{"compound": "hydrogen-passivated Si(100)-2×1 surface with one H bonded to each dimer Si atom", "system": "reaction Si-H* + AlMe2Cl → Si-AlMeCl* + CH4 (ligand exchange on a hydrogen-ended surface), 1.18 nm² cell", "method": "transition-state theory on HSE06-D3(BJ)//r2SCAN+rVV10", "remark": "not checked against measurements", "log10 of the pseudo-first-order rate constant (s⁻¹) for reaction of a free site with the gas at 1 Torr and 100 °C": -6.2, "log10 of the pseudo-first-order rate constant (s⁻¹) for reaction of a free site with the gas at 1 Torr and 200 °C": -4.8, "log10 of the pseudo-first-order rate constant (s⁻¹) for reaction of a free site with the gas at 1 Torr and 300 °C": -3.9, "log10 of the pseudo-first-order rate constant (s⁻¹) for reaction of a free site with the gas at 1 Torr and 400 °C": -3.2, "log10 surface reaction rate constant (s⁻¹, from the adsorbed state, 100 °C)": -3.5, "log10 surface reaction rate constant (s⁻¹, from the adsorbed state, 200 °C)": -0.2}
{"compound": "α-cristobalite SiO2(101) with 4.9 single silanols per nm²", "system": "etch step (*NH)2(*O)SiF + HF(g) → (*NH)(*O)SiF2···*NH2 (HF adding across the Si-N back bond; NH in place of two of the site's O neighbours), 1.63 nm² cell", "method": "transition-state theory on r2SCAN+rVV10", "remark": "this method missed its lab check on barriers; a lower path may exist", "log10 of the rate of passing over the activation barrier in s⁻¹ per available site, gas reactant at 1 Torr, 25 °C": -2.8, "log10 of the rate of passing over the activation barrier in s⁻¹ per available site, gas reactant at 1 Torr, 250 °C": -0.7, "log10 of the rate of passing over the activation barrier in s⁻¹ per available site, gas reactant at 1 Torr, 600 °C": 0.5, "log10 k_ads→TS (s⁻¹) at 25 °C, adsorbed state as reactant": -2.0, "log10 k_ads→TS (s⁻¹) at 250 °C, adsorbed state as reactant": 4.4, "log10 k_ads→TS (s⁻¹) at 600 °C, adsorbed state as reactant": 7.8}